Within EAM (force field), MoSi2-type AlAu2 (-2% [001] uniaxial strain) (remark: without LO-TO splitting) is found to have a highest Γ-point phonon frequency of 233 cm^-1.

Al2Si2Y (P-3m1) was studied in optB88-vdW (remark: without LO-TO splitting), where its highest Γ-point phonon frequency equals 369 cm^-1.